First-principles data

crystal  space group  case  functional  remark  result  experimental value
MgTi5N6  C2/m  -  r2SCAN  -  bulk modulus 274 GPa  -
InS3Th4  Pm-3m  -  r2SCAN  -  total magnetic moment per atom 0.0 μ_B/atom  -
CsO7P2Sb  C2  -  HSE06, on the structure from r2SCAN, of the electrons alone, at long wavelengths  -  birefringence at the HSE06 level 0.092; HSE06 refractive index 1.607  -
sulfur(IV) oxide (SO2)  Aea2  -  optB86b-vdW  -  volumetric mass density 2.02 g/cm^3; energy relative to competing phases -86 meV atom⁻¹  SO2 (phase not stated): density = 1.9 g/cm³
Cu2O3Pd  P42/mmc  -  r2SCAN+U  -  E_f -0.7 eV/atom  -
AlCoFe14  Cmmm  -  r2SCAN  -  V/N 12 A^3/atom  -
lanthanum nickel carbide (LaNiC2)  Amm2  -  r2SCAN  -  total magnetic moment per atom 0.0 μ_B/atom  -
defect chalcopyrite zinc indium selenide  -  -  r2SCAN+rVV10 with the gap of HSE06, with independent particles  -  imaginary refractive index k of the film at 248 nm 1.20; Re(ñ) of the film at 248 nm 2.99  -
normal spinel magnesium gallate  -  temperature: 300  r2SCAN  -  c-axis phonon thermal conductivity κ_ph at T = 300 K (Boltzmann transport equation, r²SCAN meta-GGA) 22.45 W/(m·K); increase in κ_L from natural abundance to isotopically pure at 300 K in r2SCAN 1.1 %  thermal conductivity = 16.26 W/(m K) (spinel, single crystal, 298 K)
CNScTa  P4/nmm  -  r2SCAN  -  volumetric mass density 9.36 g/cm^3; energy relative to competing phases -3 meV atom⁻¹; cohesive energy of the solid 7.54 eV/atom; density of states at the Fermi level 0.15 per eV per atom  -
LiIr  P-6m2  -  PBEsol  -  total magnetic moment per atom 0.0 μ_B/atom  -
F3O3Sb2  Amm2  -  r2SCAN+rVV10  -  E_f -1.7 eV/atom  -
Be2Ge2OsRu  P4mm  -  r2SCAN  -  modulus of rigidity (G) 162 GPa; elastic modulus (E) 388 GPa  -
Li3O12SbTi4  R3  -  r2SCAN  -  V/N 10 A^3/atom  -
lithium superoxide (LiO2)  R-3m  -  r2SCAN  -  volumetric mass density 2.40 g/cm^3; energy relative to competing phases 41 meV atom⁻¹; cohesive energy of the solid 3.41 eV/atom; density of states at the Fermi level 0.27 per eV per atom  -
NdO3Sr2  Immm  -  r2SCAN+rVV10  4f levels left out  computed electronic band gap 0.0 eV  -
germanium diselenide (GeSe2)  Fdd2  -  r2SCAN+rVV10  -  volumetric mass density 4.38 g/cm^3; energy relative to competing phases 11 meV atom⁻¹; cohesive energy of the solid 3.44 eV/atom  GeSe2 (amorphous): density = 4.16 g/cm³ (293 K); GeSe2 (phase not stated): cohesive energy = 3.14 eV per atom (heats of formation)
C2Hf2N4NbTi3  P-3m1  -  PBEsol  -  bulk modulus 280 GPa  -
CuCrS2  P63mc  -  r2SCAN+rVV10, with HSE06's ε∞  -  static dielectric constant ε_0 14  -
D022 titanium trialuminide  I4/mmm  -  r2SCAN  -  redness minus yellowness (a* − b*) -8.0  -
KVTeO6  Cc  temperature: 300  Boltzmann equation in the hybrid HSE06  -  HSE06 lattice thermal conductivity κ_lat at 300 K, averaged over x, y and z 1.4 W/(m·K); lattice thermal conductivity along the least conductive direction at 300 K (BTE, HSE06) 1.26 W/(m·K); κ_L anisotropy (max/min) at 300 K from the HSE06 phonon BTE 1.22; mean fractional phonon linewidth ⟨Γ/ω⟩ at T = 300 K from HSE06 5.3 %; relative coherence contribution to the lattice thermal conductivity at 300 K (BTE, HSE06) 54.83 %  -
BaIr2Be2  Fddd  -  r2SCAN  -  E_f -0.4 eV/atom  -
Fe2NiPt (221)  P4/mmm  -  r2SCAN  -  surface formation energy 2.3 J m-2  -
C10H17 (-111)  P-1  -  r2SCAN+rVV10  -  ionization potential (IP) 5.0 eV  -
Al3Ca  R-3m  spin-orbit: if heavy  linear response in r2SCAN  -  EPC constant λ 0.49  -
Ir2O6W  P42/mnm  -  Meep, on r2SCAN+U with the gap of HSE06  -  polarization extinction ratio (PER) of the wire grid at 365 nm 13.6 dB; WGP transmission T (λ = 365 nm) 62 %  -
CsHgSbTe3  Pbca  -  r2SCAN  -  modulus of rigidity (G) 9 GPa; elastic modulus (E) 23 GPa  -
hafnium selenite (Hf(SeO3)2)  P-3  -  r2SCAN+rVV10  -  volumetric mass density 5.34 g/cm^3; energy relative to competing phases 29 meV atom⁻¹; cohesive energy of the solid 5.06 eV/atom  -
scheelite-type lutetium orthovanadate  I41/a  -  Boltzmann equation in r2SCAN  -  proportion of κ_L due to wave-like phonon tunnelling at 300 K (Boltzmann equation, r2SCAN) 5.74 %; ratio of maximum to minimum directional lattice thermal conductivity at 300 K from the Boltzmann transport equation with the r2SCAN functional 1.24; minimum over directions of the lattice thermal conductivity κ_l at 300 K from r2SCAN Boltzmann transport 5.42 W/(m·K); r2SCAN BTE mode-averaged phonon linewidth normalized by frequency at 300 K 1.81 %; lattice thermal conductivity (κ_xx + κ_yy + κ_zz)/3 at 300 K (r2SCAN, BTE) 6.29 W/(m·K)  LuVO4 (I41/amd): thermal conductivity = 8 W/(m K) (single crystal, along c, undoped, approximate literature average)
GaGeIr  C2/m  -  r2SCAN  -  volumetric mass density 11.45 g/cm^3; energy relative to competing phases 48 meV atom⁻¹; cohesive energy of the solid 4.98 eV/atom; density of states at the Fermi level 0.308 per eV per atom  -
HfO6Ti2  Pbcn  -  HSE06, of the electrons alone, at long wavelengths  -  refractive index n 2.288; birefringence 0.162  -
BrI5Nb2  Pmmn  -  HSE06  -  computed electronic band gap 1.2 eV  -